Simulation summary

## Ga4Sb2SeSn (I-42m)
r2SCAN+rVV10 results
E_f: -0.2 eV atom⁻¹

## β-Mn-type Ag2Pd3S
HSE06 results
computed band gap: 0.0 eV
lab value: Ag2Pd3S (phase not stated): band gap = 0 eV (a metal, no gap)

## Al2Pd13 (P-1)
PBEsol results
G: 55 GPa
Young modulus: 150 GPa

## Pt2Si2Th (P4/nmm), (101) slab
r²SCAN results
γ_surf: 1.7 J/m²